ReTl₂Cl₆ in No. 225; HISS (remark: not the ground state); calculated band gap Eg 3.53 eV
AlCuBaSi₂ in No. 119, (100)-oriented surface, 8.7 Å thick film; HSE06; DOS near EF (about ±0.2 eV) 0.259 states/eV per atom
Sb₅Se₅S₂ in No. 12, (100)-oriented surface, 6.6 Å thick film; BEEF-vdW (remark: doubtful: it includes the strain energy of another functional's geometry); γ_surf 0.29 J/m²
WVNb₂ in No. 123, substitutional Fe on the vanadium site, substitution level 1/8; r2SCAN (remark: not the ground state; doubtful); DOS near EF (about ±0.4 eV) 1.098 states/eV per atom
La₂LiO₃H in No. 71, (010)-oriented surface, 5.6 Å thick film; N12-SX; ionization potential (IP) 3.93 eV
Ag₂SbBS₄ in No. 31, neutral B-on-S antisite (site 1 of 3), 32-atom cell, μi = μi(pure element); PBEsol; ΔEf 3.43 eV
NbTi in No. 221, (110)-oriented surface, 4.6 Å thick film; LDA (remark: doubtful: it includes the strain energy of another functional's geometry); γ_surf 2.22 J/m²
VNb₂Si₂ in No. 127, neutral Nb vacancy, 30-atom supercell; r2SCAN; average outward displacement of the defect's nearest neighbors -0.160 Å; greatest distance moved by any host atom 0.244 Å
GeBi₂Te₄ in No. 166, substitutional Mg on the Bi site, substitution level 1/8; HSE06; calculated width of the largest electronic gap close to EF 1.140 eV; calculated HOMO-LUMO gap 0.000 eV [experimental value: undoped GeBi2Te4 (R-3m): band gap 0.23 eV]
LaLi₃As₂ in No. 164; PBEsol; formation energy per atom -1.02 eV/atom
Rh₅VTi₆ in No. 65, (010)-oriented surface, 6.4 Å thick film; HSE06; work function φ 4.40 eV
PdTiP in No. 62, (001)-oriented surface, 10.9 Å thick film; r2SCAN; DOS near EF (about ±0.2 eV) 0.830 states/eV per atom